DFT results

| Compound | Space group | Case | experiment | Method | Remark | Result |
|---|---|---|---|---|---|---|
| ordered TiW0.5Mo0.5Si2 | #25 | - | - | r2SCAN meta-GGA | doubtful: it includes the strain energy of another functional's geometry | enthalpy of formation -0.3 eV per atom |
| MnFeSiO4 | P212121 | - | - | PBE+U | - | enthalpy of formation -2.4 eV per atom |
| BaPbHf2O6 | P4/mmm | +2.25% biaxial strain in the (110) plane | - | DFT (PBEsol) | doubtful | hole effective mass (harmonic mean over directions) 1.520 m₀; strain energy per atom 13.69 meV per atom |
| Ti2Nb3VN6 | #156 | +3% biaxial (0001) strain at constant perpendicular cell length | - | PET-OMat-S (machine-learned potential) | - | strain energy per atom 27.51 meV per atom; average in-plane stress (tensile positive) 13.37 GPa |
| LaLuAl2O6 | I-42m | - | - | r2SCAN meta-GGA | - | hole effective mass (harmonic mean over directions) 1.143 m₀ |
| MoSSe | P63mc | - | - | GFN1-xTB (tight binding) | doubtful: it relaxed to a cell whose proportions differ from the given one's by over 8% | average volume per atom 19 Å³ per atom |
| Mn2AlSn2 | #64 | - | - | DFT (PBE) | - | enthalpy of formation 0.0 eV per atom |
| wurtzite SiC | - | [1-100], [0001] shear strain component = +1.5% | SiC (6H, P63mc): hole mass 1 m_e (p-type, Hall measurements) | BLYP | - | hole effective mass (harmonic mean over directions) 0.654 m₀; strain energy per atom 1.175 meV per atom; shear component of the stress tensor 2.284 GPa |